DFT results

Li2AuAlSb2 [I-42d, #122]
functional: HSE06
formation energy: -0.48 eV per atom